Simulation summary

According to DD-RSH-CAM, Rh on Ga's site in GaAl3P4 [P-43m] (an ordered alloy) has a nearest-neighbour distance dNN of Rh (neighbour: P), charge +2 of 2.26 Å, a Δr(Rh) from the lattice site, q = +2 of 0.01 Å, a nearest-neighbour distance dNN of Rh (neighbour: P), charge +1 of 2.28 Å, a Δr(Rh) from the lattice site, q = +1 of 0.08 Å, a nearest-neighbour distance dNN of Rh (neighbour: P), charge 0 of 2.32 Å and a Δr(Rh) from the lattice site, q = 0 of 0.00 Å.